Simulation summary

Formula; Space group; Case; Method; Remark; Result
In2SrS4; I422, #97; -; DFT-r2SCAN; -; "directionally averaged hole effective mass (harmonic mean) 0.922 m0; polycrystalline shear modulus in the Voigt-Reuss-Hill approximation 19.38 GPa; modulus of elasticity (Hill average) 48.99 GPa; elastic constant C11 53.55 GPa; elastic constant C12 20.40 GPa"
C10H10At2N2Pd; C2/m; -; r²SCAN+SOC; -; directionally averaged hole effective mass (harmonic mean) 1.534 m0
BeMg3N2O; P4/mmm, #123; -; DFT-PBEsol; doubtful; directionally averaged hole effective mass (harmonic mean) 1.198 m0
Al2B4As3PSb2; Cm; +3% uniaxial strain along [010], other dimensions held; DFT-PBEsol; doubtful: the gap is so narrow that the bands may be inverted; directionally averaged hole effective mass (harmonic mean) 0.253 m0
HgZn3SSe3; Cm; +2.4% biaxial strain in the (001) plane; DFT-PBEsol; -; "directionally averaged hole effective mass (harmonic mean) 0.159 m0; E_strain 6.677 meV per atom; average in-plane stress (tensile positive) 1.968 GPa"
ZnBe2BaB2O6F2; P-3, #147; at 4 GPa; DFT-HSE06; doubtful; directionally averaged hole effective mass (harmonic mean) 1.930 m0
α-GaAgO2; R-3m, #166; [0001] axis strained uniaxially by +1.6%; WC; doubtful; directionally averaged hole effective mass (harmonic mean) 0.691 m0
Al2Ca2O5; Immm, #71; keeping the Sr2Al2O5 lattice; DFT-PBEsol; doubtful; directionally averaged hole effective mass (harmonic mean) 1.671 m0